DFT results

Au₇In₂Ga₂ (space group C2/m) by PBEsol => volume 19.4 Å³ per atom
BaMgYTaO₆ (space group F-43m) by rMS-RPBEl => volume 13.0 Å³ per atom
Li₂HgSiSSe₃ (space group P1), P1 order with 50% unlike pairs by PBEsol => volume 23.0 Å³ per atom
CaCr₂In₄ (space group I4/mmm) by PET-OMat-S (machine-learned potential) (remark: not the ground state) => volume 20.8 Å³ per atom
Ag₂InAsS₄ (space group I-4) by SevenNet-0+D3(BJ) (machine-learned potential) => volume 24.1 Å³ per atom
LaIr₂AsSi (space group I4mm) by PBEsol => energy of formation -0.90 eV per atom
C₅H₁₂N₂S (space group P2₁/c) by MS0 (remark: doubtful) => mean electron mass 3.32 electron masses
SrCoInO6 (space group P-31c) by PBEsol (remark: doubtful: two programs disagree under PBEsol) => density of states within about 0.4 eV of the Fermi level 0.652 states/eV per atom, spin polarisation near the Fermi level -93.73 %, largest spin moment on one atom 1.304 μB